First-principles data

## a free-standing (110) film of 4 cation layers cut from tetragonal (P42/nmc) ZrO2, indexed on a 3.6 × 3.6 × 5.2 Å cell, with 2 H2O taken up on each face per 26 Å² cell
r2SCAN+rVV10 results
remark: this method missed its lab check
surface energy per unit area (mean of both faces, relative to the crystal and free H2O at 0 K): -0.23 J/m²

## isolated slab with 5 metal-atom layers built from bulk non-polar Pbcn Hf0.5Zr0.5O2 in the (111) orientation, uncapped, strained +3% along both in-plane axes, Hf and Zr each occupying every other cation plane, face indexed on a 4.9 × 5.7 × 5.2 Å lattice
r2SCAN+rVV10 results
remark: not checked against measurements; it may have no barrier to the lower form; only metastable
surface energy per unit area (mean of both faces, relative to the equally strained crystal): 1.59 J/m²
E − E_bulk(monoclinic P21/c, unstrained): 702.4 meV per cation
E − E_min (E_min: lowest energy found for this film): 85 meV per cation
vacuum level (VL) offset of the +P face with respect to the −P face: -0.09 eV

## free-standing (001) slab of antipolar orthorhombic (Pbca) HfO2 with 6 cation layers, hkl for a 10.0 × 5.2 × 5.0 Å cell, ε_biax = +3%, bare
one-shot HSE06 on r2SCAN+rVV10 orbitals and geometries results
remark: not checked against measurements
surface energy per unit area (mean of both faces, relative to the equally strained crystal): 1.60 J/m²
E − E_bulk(monoclinic P21/c, unstrained): 604.9 meV per cation
ΔE_bulk of the parent crystal at the same strain vs. the strain-free m-phase (P21/c): 146.5 meV per cation

## free-standing (110) film of 16 cation layers cut from zinc blende (F-43m) GaN, Miller indices referred to a 4.5 × 4.5 × 4.5 Å cell, clean surface
r2SCAN+rVV10 results
remark: not checked against measurements
surface energy per unit area (mean of both faces): 2.26 J/m²
total energy with respect to the bulk wurtzite structure (space group P63mc): 266.0 meV per cation
energy of the crystal that it was cut from relative to the bulk wurtzite (P63mc) phase: 13.6 meV per cation
absolute value of the vacuum-level discontinuity across the film: 0.00 eV

## ScSi (scandium monosilicide) (Cmcm), (1 3 1) surface plane, outer planes as cut: Sc/Si/Si/Sc at depths of 0.0/0.3/0.4/0.7 Å, axes: 4.0 × 9.9 × 3.7 Å
r2SCAN+rVV10//rev-vdW-DF2 results
remark: not checked against measurements
surface energy per unit area: 1.72 J/m²

## Co (cobalt metal) (P6_3/mmc), (11-24) surface plane, vicinal to (0001), no surface reconstruction
LDA on rescaled PBEsol geometries results
remark: not checked against measurements
surface energy per unit area: 3.39 J/m²
experimental value: Co (phase not stated): mean surface energy = 2.282 J/m² (high temperature, printed temperature unit doubtful)

## CuAl (1 1 0) surface (C2/m), outer planes as cut: Cu/Cu/Cu/Al at depths of 0.0/0.4/0.8/1.0 Å, axes: 12.1 × 4.1 × 6.9 Å
rev-vdW-DF2 results
remark: not checked against measurements
surface energy per unit area (at mid-range chemical potentials): 1.92 J/m²
surface energy per unit area (Al-poor limit): 1.86 J/m²
surface energy per unit area (Al-rich limit): 1.99 J/m²

## Pd2Si (dipalladium silicide) (P-62m), (10-10) surface plane, outer planes as cut: Si/Pd/Pd/Si at depths of 0.0/0.3/1.5/1.9 Å
RPBE//rev-vdW-DF2 results
remark: not checked against measurements
surface energy per unit area (at mid-range chemical potentials): 1.67 J/m²

## a free-standing (001) film of 10 cation layers cut from rutile (P42/mnm) TiO2, 2×2 cell, with 12 H2O taken up on each face per 84 Å² cell
r2SCAN+rVV10 results
remark: this method missed its lab check
surface energy per unit area (mean of both faces, relative to the crystal and free H2O at 0 K): -0.85 J/m²
mean H2O uptake energy per molecule, relative to the adsorbate-free film (negative if downhill): -1.101 eV

## substrate-free film of 5 cation planes cut parallel to (100) from a halite-type MgO crystal (Fm-3m), no adsorbates
PBEsol on r2SCAN+rVV10 geometries results
remark: not checked against measurements
surface energy per unit area (mean of both faces): 1.00 J/m²
energy relative to the bulk rock salt (Fm-3m) phase: 218.5 meV per cation
absolute value of the vacuum-level discontinuity across the film: 0.00 eV

## MoSi2 (I4/mmm), (102) surface, outer planes as cut: Si/Si/Mo/Si at depths of 0.0/0.4/0.8/1.2 Å, axes: 3.2 × 3.2 × 7.9 Å
rev-vdW-DF2 results
remark: not checked against measurements
surface energy per unit area (at mid-range chemical potentials): 2.65 J/m²
surface energy per unit area (Si-poor limit): 2.78 J/m²
surface energy per unit area (Si-rich limit): 2.52 J/m²

## VSi2 (vanadium disilicide) (P6_222), (10-11) surface plane, outer planes as cut: V/VSi/Si/Si2 at depths of 0.0/0.6/1.1/1.7 Å
RPBE//rev-vdW-DF2 results
remark: not checked against measurements
surface energy per unit area (at mid-range chemical potentials): 2.58 J/m²

## ZrSi2 (zirconium disilicide) (Cmcm), (1 3 1) surface plane, outer planes as cut: Si2/ZrSi/Si/Zr at depths of 0.0/0.2/2.1/2.2 Å, axes: 3.7 × 14.8 × 3.7 Å
optB88-vdW//rev-vdW-DF2 results
remark: not checked against measurements
surface energy per unit area (at mid-range chemical potentials): 2.08 J/m²

## TiN (Fm-3m), (7 -1 1) surface, unreconstructed, vicinal to (100), second lowest-energy edge termination in PBEsol at midway chemical potentials, whose least coordinated atom is Ti with 3 neighbours, with 0.5 fewer N atoms per period than the crystal and its terraces would have
r2SCAN+rVV10 on rescaled PBEsol geometries results
remark: not checked against measurements; a single point with large forces left, so relaxing it would change the energy; run without spin, though a magnetic state lies lower
surface energy per unit area (chemical potentials midway between the pure elements' limits): 2.50 J/m²

## CuAl2 (copper dialuminide) (I4/mcm), (1 1 2) surface plane, outer planes as cut: Al2Cu2/Al/Al/Al2Cu2 at depths of 0.0/0.7/1.4/2.1 Å, axes: 6.0 × 6.0 × 4.9 Å
RPBE//rev-vdW-DF2 results
remark: not checked against measurements
surface energy per unit area (at mid-range chemical potentials): 1.27 J/m²

## free-standing (101)-cut membrane of rutile-structured GeO2 (P42/mnm) comprising 6 cationic layers, 2×1 supercell, 1 NH3 adsorbed on each surface per 46 Å² cell
r2SCAN on r2SCAN+rVV10 geometries results
remark: not checked against measurements
surface energy per unit area (mean of both faces, relative to the crystal and free NH3 at 0 K): 1.19 J/m²
excess energy over bulk rutile (space group P42/mnm) and isolated NH3 at 0 K: 287.2 meV per cation
mean NH3 uptake energy per molecule, relative to the adsorbate-free film (negative if downhill): -1.733 eV